Task: estimate the GGA-PBEsol result for N-site P (P_N) in beta-silicon nitride (6h N site, charge -2, P relaxed off the site) (remark: its small supercell probably lowers the symmetry).
Answer: smallest eigenvalue of the on-site force-constant matrix of P 6.2 eV/Å², on-site force constant of P along the intermediate principal axis 21.7 eV/Å² and P self-force constant along the stiffest principal axis 29.0 eV/Å²